Computed values

Q: What does DFT (PBEsol) give for dhcp Ag (at 5 GPa)?
A: The resistivity ρ at 300 K is 1.6 μΩ·cm.
In experiments on Ag (Fm-3m) at ambient pressure, the resistivity is 1.61 μΩ cm (bulk).